Calculated properties

formula  symmetry  case  functional  remark  result
CaYPt₂  Amm2, No. 38  (110)-oriented surface, 10.0 Å thick film  GGA-PBEsol  -  density of states within about 0.2 eV of the Fermi energy 0.478 states/eV per atom
Ba₂Y₂Bi₂S  I4/mmm, No. 139  (100)-oriented surface, 5.2 Å thick film  HSE06 hybrid DFT  -  density of states within about 0.2 eV of the Fermi energy 0.964 states/eV per atom
Co₂AlSi  P4/mmm, No. 123  (110)-oriented surface, 3.8 Å thick film  r2SCAN+SOC  -  density of states within about 0.2 eV of the Fermi energy 0.360 states/eV per atom; maximum spin magnetic moment on a single atom 1.091 Bohr magnetons; largest single-atom μ_orb (magnitude) 0.049 Bohr magnetons
Mg3RhAl3Si2  P-62m  (10-10) surface, 11.6 Å film  GGA-PBEsol  -  density of states within about 0.2 eV of the Fermi energy 0.338 states/eV per atom
Rh₅Pd  P4/mmm, No. 123  (110)-oriented surface, 7.6 Å thick film  GGA-PBEsol  -  density of states within about 0.2 eV of the Fermi energy 1.817 states/eV per atom
LaPdHg  P-62m, No. 189  -  r2SCAN+D3(BJ)-ATM  -  density of states within about 0.2 eV of the Fermi energy 0.675 states/eV per atom
SrRhZn  P4/nmm, No. 129  (100)-oriented surface, 11.2 Å thick film  AM05  doubtful  density of states within about 0.2 eV of the Fermi energy 0.522 states/eV per atom
YbAu₂Si₂  I4/mmm, No. 139  (100)-oriented surface, 10.6 Å thick film  r2SCAN meta-GGA  doubtful  density of states within about 0.2 eV of the Fermi energy 1.382 states/eV per atom